Calculated properties

PBEsol run on Au_5 on clean rutile TiO₂(110), most stable cluster geometry obtained, surface reaction not included (remark: the same calculation in r2SCAN+rVV10 missed its lab check; depends on the slab's thickness) finished: average adatom–adatom binding energy per atom of the cluster, isolated-adatom reference (positive = attractive) = 1.63 eV, energy required to detach a single atom from the cluster onto the bare surface as an isolated adatom = 1.96 eV, energy per atom relative to the bulk metal = 1.28 eV, E_bind per atom, free-atom reference (positive = stable) = 2.46 eV, ΔE of fission into supported clusters of size 3 and 2 = 1.10 eV
DD-PBE0 on HSE06 geometries run on zinc-blende SiGe (F-43m), Zn on Si's site, an ordered alloy, charge 0, spin 1, about C3v symmetry, nucleus: Ge with 3 Si at 2.37 to 2.40 Å and 1 Zn at 2.46 Å, with the most spin, mean of 3 alike (remark: probably depends on the cell's size; the isotropic part lacks core polarization) finished: isotropic component of the germanium-73 hyperfine tensor = -8.52 MHz, ⁷³Ge dipolar hyperfine constant T (A∥ = a_iso + 2T) = -3.57 MHz
r2SCAN run on an extra Mo atom in amorphous As2Se3, charge +2, mean over cells' lowest sites (remark: a learned potential made the glass; the guest binds to a flaw of the glass in some cells) finished: Bader effective charge of Mo, positive for electron loss = 1.14 e, N↑ − N↓ = 0.0 Bohr magnetons
LDA run on perovskite phase of PbTiO₃, (111)-oriented film, biaxial strain 0%, space group Cm (No. 8), pc axes with a ≤ b ≤ c (remark: not checked against measurements) finished: a-axis lattice constant = 3.891 Å, b-axis lattice constant = 3.891 Å, lattice parameter c = 3.978 Å, V/Z = 60.22 Å3, mean metal–anion–metal bridging angle between octahedra = 169.5 deg, greatest deviation of any interaxial angle from 90° = 0.9 deg
r²SCAN+rVV10 run on Ge(111), with one H on each top Ge atom, reaction Ge-H* + Ti(NMe2)4 → Ge-Ti(NMe2)3* + HNMe2 (ligand exchange on a hydrogen-ended surface), surface cell area 1.25 nm² (remark: not checked against measurements) finished: overall reaction energy, from separated reactants to separated products = -0.33 eV
r2SCAN run on alpha-quartz GeO₂ (P3₁21), N-for-O substitution, total spin moment of 2 μB in the +1 charge state and 1 μB in the 0 charge state (remark: the same atoms are lower as another defect; from an extrapolated curve; such barriers missed their lab check, and real ones can be far lower) finished: classical e⁻ capture barrier (CCD curve crossing, q_initial = +1) = 0.60 eV, Marcus electron-capture barrier, q = +1 = 1.05 eV, classical hole capture barrier at charge 0 from the configuration coordinate diagram = 0.07 eV, non-radiative hole-capture barrier by Marcus theory, starting from charge state 0 = 0.10 eV
HISS run on monoclinic HfO2 (P21/c), Ti on Hf's site next to interstitial N, net spin 0 μB at charge +3 and 1 μB at charge +2, in a metastable form at charge +2 (remark: it has rearranged away from the named sites; such values missed their lab check) finished: PL FWHM (0 K, electron capture, initial charge +3) = 0.61 eV
binary-encounter-Bethe (BEB) theory on Hartree-Fock orbitals with an ωB97M-V threshold run on gaseous Cu(O2CH)2, name: bis(formato)copper (remark: not checked against measurements; its ionization threshold is unsure) finished: total electron-impact ionization cross section at 12 eV = 0.0395 Å², total electron-impact ionization cross section at 15 eV = 0.470 Å², total electron-impact ionization cross section at 20 eV = 1.98 Å²
DD-RSH-CAM run on Si2CN4 (Aea2), Ir on C's site (remark: the carriers may be the host's own; a charge may not be stable) finished: maximum stable charge state = 2 e, lowest stable net charge = -4 e
r2SCAN run on a-SiO₂ with free OH (reconstructed) + 5.5 HF nm⁻², recoil ejection of SiF2 from the surface, recoil group: whole SiF₂, direction: outward normal, Si-O bonds to surface: 2, depth of group's Si below highest atom: 2.10 Å, cell: 1.45 nm², temperature: 0 K (remark: a learned potential made the glass) finished: mean length of its Si-O bonds to the surface before the kick = 1.60 Å, mean Si-F bond length within the group before the kick = 1.58 Å, initial net Bader charge of the group = 1.59 e, atoms-in-molecules (AIM) charge on the kicked Si before the impulse = 3.26 e, average Bader charge on the bonded O neighbours prior to recoil = -1.61 e
rev-vdW-DF2//r²SCAN+rVV10 run on clean Si(001)-(2×1) with its surface layer replaced by As, neutral Sn atom on Si's site, surface cell area 2.36 nm² (remark: r2SCAN+rVV10 missed its lab check) finished: second-layer (first subsurface layer) segregation energy, referenced to the ninth layer, negative if favourable = -0.51 eV, ΔE_seg (L9 → L3, trough site between dimer rows), <0 favourable = -0.38 eV, E(layer 4, between dimer rows) − E(layer 9) = -0.26 eV, ΔE_seg (L9 → L4, sub-dimer-row site), <0 favourable = 0.19 eV, ΔE_seg (L9 → L6), <0 favourable = -0.02 eV
BEEF-vdW on rescaled rev-vdW-DF2 geometries run on Ge_Si defect 5.4 Å beneath the Sc-terminated (010) surface of ScSi, in the c < a < b setting (remark: the same calculation in rev-vdW-DF2 missed its lab check on pure metals; run without spin, though it may be magnetic) finished: substitution energy of Ge for Si relative to bulk Ge and bulk Si = 0.12 eV
r2SCAN run on AlNi₃ (Pm-3m), P at an interstitial site, PH₃/H₂ atmosphere at 1 bar per gas, in the absence of compound formation (remark: not checked against measurements; run without spin, though r2SCAN would give the crystal moments) finished: log10 of the phosphorus solubility (atoms per host atom) at 100 °C = -5.4, log10 of the phosphorus solubility (atoms per host atom) at 400 °C = -3.1, log10 of the phosphorus solubility (atoms per host atom) at 800 °C = -2.0
HISS + one-dimensional multiphonon theory with HSE06 coupling run on BN (F-43m), vanadium (V, which isn't a vacancy) on B's site, net spin 2 μB at charge 0 and 3 μB at charge -1 (remark: from an extrapolated curve; such values missed their lab check badly, and real capture can be far faster) finished: direct multiphonon electron capture cross-section at 300 K, charge state 0 = 3.3e-14 cm²
LAK on r²SCAN geometries run on indium zinc oxide (amorphous, 1 In per 2 Zn), In atom (bonded to 6 O; 3.36 Å from the defect) at an O vacancy holding one H (charge +1; as H on metal; the missing O was bonded to 2 In and 2 Zn; nearest metals Zn at 1.9 Å, In at 2.3 Å, Zn at 2.6 Å, In at 2.7 Å and Zn at 3.1 Å) (remark: such values missed their lab check, which had only other elements; a learned potential made the glass) finished: ¹¹⁵In NQCC (C_Q) = 164 MHz
ωB97M-V//ωB97X-D3(BJ) run on gas-phase dissociation V(NMe2)2⁺ → V(NMe2) + NMe2⁺ (rearranged) (remark: not checked against measurements) finished: 0 K dissociation energy = 2.83 eV
HSE06 run on zinc-blende InP (F-43m), Os on In's site, net spin 0 μB at charge +1 and 1 μB at charge 0 finished: donor level (0/+) above Ev = 1.01 eV, donor level (0/+) below Ec = 0.34 eV
scalar-relativistic r²SCAN run on Os + Hg system (two neutral atoms in free space), lowest-energy electronic state found finished: highest occupied one-electron energy level at an internuclear separation of 1.6 Å = -4.34 eV, highest occupied one-electron energy level at an internuclear separation of 1.8 Å = -4.19 eV, highest occupied one-electron energy level at an internuclear separation of 2 Å = -4.61 eV, highest occupied one-electron energy level at an internuclear separation of 2.2 Å = -4.59 eV, highest occupied one-electron energy level at an internuclear separation of 2.4 Å = -4.48 eV, highest occupied one-electron energy level at an internuclear separation of 2.6 Å = -4.41 eV
optB88-vdW on rev-vdW-DF2 geometries run on bare Rh(111) substrate, ordered monolayer of the carboxylic acid C7HF5O2 (R-COOH → RCOO* + ½ H2, R = pentafluorophenyl), coverage 2.68 molecules nm⁻², 1 per surface cell (remark: not checked against measurements; noisy by about 0.05 eV) finished: work function Φ of the uncoated substrate = 5.46 eV
HSE06 on r²SCAN geometries run on amorphous In-Ga oxide (In:Ga = 3:1), O atom (bonded to 4 In; 3.53 Å from the defect) at interstitial H (charge -1; as a hydroxyl; nearest metals In at 2.6 Å, In at 2.6 Å, In at 3.0 Å, In at 3.0 Å and Ga at 3.2 Å) (remark: such values missed their lab check; a learned potential made the glass; it may ionize in a larger cell; metals trap two of the electrons, and in HSE06 such forms are almost never as stable as charge +1; includes a lasting rearrangement of the glass) finished: ¹⁷O quadrupolar coupling constant C_Q = 3.70 MHz
PBEsol run on zinc-blende ZnS(110) with 1 ML of H₂S (one per surface Zn), one-third dissociated into SH and H, band of the S-H stretch of hydrogen-bonded SH2 bonded to Zn (the lower in wavenumber of 2 such; one mode per cell) at the reacting site after the step S-H* + MoO2Cl2 → S-MoO2Cl* + HCl, 1.2 nm² supercell (remark: not checked against measurements; the product may have lower forms; rough, from few k-points) finished: IIR per cell (in-plane, x + y) = 320 km/mol
ωB97X-D3(BJ) run on gaseous W(C2Me2)(CO)5⁺, doublet, cation of: (2-butyne)pentacarbonyltungsten finished: lowest CO ligand spin population (Hirshfeld) = 0.00, highest integrated spin density on one carbonyl ligand (Hirshfeld partitioning) = 0.17
HSE06 run on α-GaN, Si-N pair (Si_{Ga}–Nᵢ), charge +1, spin 1/2, about Cs symmetry, nucleus: Ga with 4 N at 1.91 to 1.94 Å, 2.6 Å from the atom with the most spin (remark: the isotropic part lacks core polarization) finished: gallium-69 hyperfine parameter along the principal axis of weakest coupling = 92.6 MHz, ⁶⁹Ga principal hyperfine coupling constant (second largest in magnitude) = 92.8 MHz, ⁶⁹Ga A-tensor eigenvalue of largest magnitude = 143 MHz
r2SCAN run on GaAs (F-43m), Sn on Ga's site at the Ga core of the 30° Shockley partial, Burgers vector 1/6⟨112⟩, line along ⟨110⟩, glide plane (111), core structure: glide set, with its core atoms paired along the line, one defect per 16.0 Å of line (remark: this method missed its lab check in Si; includes the potential of a charged line, which depends on the cell) finished: binding energy to the dislocation in charge state +1 (positive = attractive) = 0.61 eV
rev-vdW-DF2 run on the reaction CHCHCHCHCHC* → CCHCHCHCHC* + H* on Al/Ru-terminated RuAl(110) (remark: not checked against measurements) finished: surface reaction energy ΔE, each adsorbate in its own cell = -0.31 eV
binary-encounter-Bethe (BEB) theory on G0W0 levels//ωB97X-D3(BJ) run on gaseous Ru(CO)(PH3), name: carbonyl(phosphine)ruthenium (remark: not checked against measurements; a ground state's spin is unsure) finished: total electron-impact ionization cross section at 8 eV = 0.340 Å², total electron-impact ionization cross section at 10 eV = 1.64 Å², total electron-impact ionization cross section at 12 eV = 2.94 Å², total electron-impact ionization cross section at 15 eV = 4.90 Å², total electron-impact ionization cross section at 20 eV = 8.42 Å², total electron-impact ionization cross section at 30 eV = 12.9 Å²
G0W0@ωB97X-D3(BJ)//ωB97X-D3(BJ) run on gaseous Te(OH)(OiPr), name: hydroxo(isopropoxo)tellurium finished: binding energy of the occupied level numbered 1 from the HOMO, degenerate sets counted once = 8.2 eV
r2SCAN run on indium zinc oxide (amorphous, 2 In per 1 Zn), Zn atom (bonded to 4 O; 2.73 Å from the defect) at interstitial H (charge -1; as H on metal; nearest metals Zn at 1.6 Å, Zn at 2.2 Å, Zn at 2.7 Å, In at 2.8 Å and Zn at 3.0 Å) (remark: not checked against measurements; a learned potential made the glass; usually not the lowest form at this charge; includes a lasting rearrangement of the glass; without the cell's charged background, about 0.2 eV higher per unit of positive charge; with the core hole its sign may differ) finished: initial-state ΔBE(Zn 1s) vs. the Zn mean in the defect-free film = -0.05 eV, initial-state zinc 1s core-electron binding energy minus that of the same atom without the defect = 0.03 eV
r²SCAN+rVV10 run on initially bare Au(111), after adsorbing 20.6 Cl per nm², 0.87 nm² cell (remark: a lower structure may exist; a rebuilt layer, which a real surface needn't reach; this method missed its lab check on level shifts) finished: work function = 6.87 eV, Δφ vs. the unmodified surface = 1.60 eV
transition-state theory on PBEsol run on isolated Rh adatom on Pd(111) (remark: the same calculation in r2SCAN+rVV10 missed its lab check on barriers) finished: Γ_hop per path in the easiest direction at 25 °C = 4.8e+10 s⁻¹, Γ_hop per path in the easiest direction at 100 °C = 1.1e+11 s⁻¹
DD-PBE0 on HSE06 geometries run on zinc-blende GaP (F-43m), Hf on Ga's site, charge -1, spin 1, about C3v symmetry, nucleus: Ga with 4 P at 2.35 to 2.36 Å, 7.73 Å from the atom with the most spin, mean of 6 alike (remark: rough, as it's sensitive to the k-mesh; the isotropic part lacks core polarization) finished: isotropic hf interaction constant a of ⁶⁹Ga = 10.9 MHz, ⁶⁹Ga anisotropic hyperfine parameter b (A∥ = a + 2b) = 0.38 MHz
LDA run on antipolar orthorhombic Pbca ZrO₂ with cation fractions of 3.12% germanium and 3.12% cerium, 0 GPa, Zr₃₀GeCeO₆₄ quasirandom supercell, single configuration (remark: not checked against measurements) finished: energy difference from the polar Pca2_1 phase, E − E(Pca2_1) = 1.8 meV per formula unit